DFT results

[GGA-PBEsol] Al2Cu (P-3m1), (10-10) surface, 12.5 Å film (remark: doubtful: it includes the strain energy of another functional's geometry): surface energy = 1.2 J/m2